BaMn2F6 (barium manganese fluoride) (#162), in the PbMn2F6 lattice / r2SCAN / largest single-site spin moment (m_max): 4.602 μ_B
Ge7S2SeTe4 (#160) / N12 / calculated smallest valence-to-conduction band gap at the same k-point: 0.703 eV
CaPd5AlGa intermetallic (#65) / PET-OMAD-S (machine-learned potential) / bulk modulus B_0: 125 GPa
Sb2SSeTe (#12) / rev-vdW-DF2 / unit cell dimension a: 19.54 Å / unit cell dimension b: 4.091 Å / c-axis length: 7.082 Å / density: 5.688 g/cm^3 / avg. NN distance r_NN: 2.858 Å / conventional unit-cell parameter β: 95.96 deg
Ni5TiS2 (nickel titanium sulfide) (#139) / LDA (remark: doubtful: it includes the strain energy of another functional's geometry) / formation energy per atom: -0.52 eV per atom
CdAlInS2Te2 (#5) / r2SCAN / formation energy per atom: -0.74 eV per atom
Pd7Au2 (P-31m) / HSE06 (remark: doubtful: it includes the strain energy of another functional's geometry) / formation energy per atom: -0.04 eV per atom
TaNbW2Co8 (P3m1) / r2SCAN / unit cell dimension a: 4.673 Å / c-axis length: 7.633 Å / density: 12.80 g/cm^3 / avg. NN distance r_NN: 2.455 Å